DFT results

r2SCAN molecular dynamics gives one impact of a neutral 25 eV F atom on bare W(110) (incident along the normal, aimed at a point 0.1 Å from the highest W atom, on a line that passes 0.10 Å from W at the top and 1.48 Å from W 2.1 Å below the top, slab at 0 K, depths below the host's highest atom, negative above it) (remark: the pseudopotentials make the closest collision's repulsion too high; one trajectory, not a mean) a ΔE_pot(t = 0.5 fs) of -1.88 eV, a ΔE_pot(t = 4.3 fs) of -3.31 eV, a ΔE_pot(t = 8 fs) of -4.39 eV, a ΔE_pot(t = 12.7 fs) of 21.85 eV, a ΔE_pot(t = 13.4 fs) of 22.93 eV and a ΔE_pot(t = 18.9 fs) of -4.00 eV.
hybrid DFT (HSE06) gives Mn on Al's site in α-Al2O3 (R-3c) (in its lowest form at each charge) (remark: the supercell may bias an open shell's anisotropy; not checked against measurements) a biaxial strain coefficient of the formation energy ((001) plane, tensile strain positive) in charge state +1, Fermi energy at the valence-band maximum of 52 meV/% and a ∂E_form/∂ε for [100] uniaxial loading with free lateral relaxation, tensile strain positive, charge +1, Fermi energy at the VBM of 18 meV/%.